DFT results

Ta segregated at the Σ5 (210)[001] symmetric tilt grain boundary in bcc Mo, most open Mo substitutional site, solute coverage 1/0.89 nm⁻² / r2SCAN (remark: this method missed its lab check) / segregation energy from a substitutional site in bulk Mo (negative if bound): -0.13 eV